DFT results

## monoclinic hafnium dioxide [P2₁/c, monoclinic], pair made of substitutional titanium on the hafnium site and substitutional carbon on the oxygen site, defect charge -2, O site with CN = 4, host d(O–Hf) = 2.14–2.25 Å
r2SCAN meta-GGA results
Bader charge of one O atom 2.8 Å from the defect center: -1.35 e
Bader charge of one Hf atom 3.0 Å from the defect center: 2.55 e
mean Bader charge on 2 O atoms at 3.2 Å from the defect centre: -1.29 e
mean Bader charge on 2 O atoms at 3.4 Å from the defect centre: -1.29 e
Bader charge of one O atom 3.5 Å from the defect center: -1.35 e
Bader charge of one O atom 3.7 Å from the defect center: -1.36 e

## bare anatase TiO2(101), surface O atom (bonded to 2 Ti, and to O of the adsorbate; 0.1 Å above the adsorbate-free surface's top heavy atom) beside adsorbed atomic O, coverage 0.86 per nm²
r²SCAN on r²SCAN+rVV10 geometries results
ground-state q_Bader(O): -0.54 e
Bader charge of O with the core hole (hole charge included): -0.32 e

## (101) surface of α-cristobalite SiO₂ with a single-silanol density of 4.9 nm⁻², O atom (in C10H10O3Sc; bonded to 2 O) of the adsorbed product of the step O-Sc(C5H5)2* + O3 → O-Sc(C5H5)(C5H5O3)* (earlier: ScCp3 binds at O-H and loses Cp as CpH), surface coverage 0.61 nm⁻²
r²SCAN on r²SCAN+rVV10 geometries results
remark: the product may have lower forms; less sure, as electrons probably drifted into a level that the hole pulls down
Bader charge of O with the core hole (hole charge included): -0.02 e
Bader electrons gained by the adsorbate upon core-hole creation (overestimates the charge transfer): 0.10

## HfZrO4 [Pc], N on O's site next to Ta on Hf's site, polar orthorhombic phase, Hf and Zr in alternate (001) planes, charge +2, on the O site with 2 Hf at 2.04 to 2.13 Å and 1 Zr at 2.17 Å
r2SCAN meta-GGA results
Bader charge of one O atom 3.6 Å from the defect center: -1.32 e
Bader charge of one O atom 3.7 Å from the defect center: -1.32 e
Bader charge of one O atom 4.2 Å from the defect center: -1.35 e

## hydroxylated m-ZrO₂(001) at a bridging OH coverage of 7.5 nm⁻², surface O atom (bonded to 2 Zr, and to Al of the adsorbate; accepting an H bond from O; 0.2 Å below the adsorbate-free surface's top heavy atom) beside the adsorbed product of the step O-H* + AlEt3 → O-AlEt2* + C2H6, surface coverage 0.93 nm⁻²
r²SCAN on r²SCAN+rVV10 geometries results
remark: the product may have lower forms
ground-state q_Bader(O): -1.41 e
Bader charge of O with the core hole (hole charge included): -0.85 e

## hydroxyl-terminated hexagonal La₂O₃(0001) with a surface OH density of 10.0 nm⁻², O atom (in C3H7AlO; bonded to C and Al) of the adsorbed product of the step O-H* + O-AlMe(OiPr)* → (O)2Al(OiPr)* + CH4 (earlier: AlMe2(OiPr) monomer binds at O-H and loses Me as CH4), surface coverage 0.83 nm⁻²
r²SCAN on r²SCAN+rVV10 geometries results
remark: one of several forms of this termination; the surface is metastable, as it has a lower form; the product may have lower forms
ground-state q_Bader(O): -1.39 e

## wurtzite zinc(II) oxide [P6₃mc, hexagonal], pair made of a lithium interstitial and substitutional lithium on the zinc site, defect charge of 0
r2SCAN meta-GGA results
mean Bader charge on 2 O atoms at 1.7 Å from the defect centre: -1.34 e
mean Bader charge on 2 O atoms at 2.3 Å from the defect centre: -1.31 e
Bader charge of one O atom 3.0 Å from the defect center: -1.31 e
mean Bader charge on 4 Zn atoms at 3.1 Å from the defect centre: 1.25 e
mean Bader charge on 5 Zn atoms at 3.4 Å from the defect centre: 1.26 e
Bader charge of one O atom 3.6 Å from the defect center: -1.29 e

## sapphire (aluminium oxide), pair made of an aluminum monovacancy and substitutional yttrium on the aluminum site, charge -3, atom: O with 2 Al at 1.71 to 1.79 Å and 1 Y at 1.98 Å, 2.0 Å from the defect
r2SCAN meta-GGA results
O Bader charge q (ground state): -1.54 e
Δq_Bader(O) relative to the pristine bulk: 0.13 e

## β-gallia, pair made of substitutional lithium on the gallium site and substitutional chlorine on the oxygen site, charge -1, on the Ga site with 4 O at 1.84 to 1.87 Å and the O site with 3 Ga at 1.84 to 1.94 Å, atom: O with 2 Ga at 1.78 to 1.83 Å and 1 Li at 1.81 Å, 1.8 Å from the defect
r2SCAN meta-GGA results
O Bader charge q (ground state): -1.33 e
Δq_Bader(O) relative to the pristine bulk: -0.03 e